Q: What does DFT-r2SCAN give for Mg3Pb5S7Se (R3m, no. 160) (+1.6% (0001) biaxial strain)?
A: The relative change in the (0001) interplanar spacing is -1.319 %.

Q: What does DFT-PBEsol give for In2PSb (R-3m, no. 166)?
A: The volume per atom is 23.8 A^3/atom.

Task: estimate the r2SCAN+D3(BJ) result for MgSn5O6 (P4mm, no. 99) (+1.5% biaxial strain parallel to (001), zero out-of-plane strain).
Answer: electron effective mass m* 0.39 mₑ

Experimentally, GaN (F-43m) has a static permittivity of 9.4 (zincblende, 300 K).
Task: estimate the DFT-PBE result for zinc-blende GaN (F-43m, no. 216).
Answer: static ε_r 11.0

Q: What does DFT-PBEsol give for a nanosheet of WPtSe4?
A: The computed VBM–CBM gap is 0.00 eV.

Task: estimate the PET-OMAD-S (machine-learned potential) result for Hf2AgCd (P4mm, no. 99) (-1.5% (001) biaxial strain).
Answer: volume per atom 19.6 A^3/atom

Q: What does DFT (LDA) give for NbBGe2 (P3m1, no. 156)?
A: The ΔH_f is 0.23 eV per atom.

Task: estimate the DFT (LDA) result for a nanosheet of CdC12.
Answer: workfunction 4.53 eV

Task: estimate the PET-OMat-S+D3(BJ) (machine-learned potential) result for CuGaW2O8 (P2) (+1% biaxial strain in the (010) plane).
Answer: strain energy E_s 1.779 meV per atom and mean in-plane stress σ_∥ (positive = tensile) 2.571 GPa

Task: estimate the DFT-PBEsol result for Li3FeN2 (Ibam, no. 72) ([010] axis strained uniaxially by -2.4%).
Answer: volume per atom 8.4 A^3/atom

In the lab, unstrained Ta3AlC2 (P63/mmc) shows a = 3.09, c = 19.16 Å and a density of 12.2 g/cm³ (theoretical density from lattice parameters).
Q: What does DFT (LDA) give for Ta3AlC2 (P63/mmc) (-3% uniaxial strain along [0001])?
A: The cell parameter a is 3.090 Å, the unit-cell edge length c is 18.44 Å, the D_calc is 12.93 g/cc, the mean nearest-neighbor separation is 2.266 Å, the distance from tantalum to the closest atom in its first coordination shell is 2.158 Å and the distance from Ta to its farthest first-shell neighbor is 2.195 Å.

Q: What does DFT-r2SCAN give for a nanosheet of Bi2Te3 (biaxial in-plane strain ε = +1.5%) (remark: without LO-TO splitting)?
A: The highest phonon wavenumber at q = 0 (without LO–TO splitting) is 142 cm-1.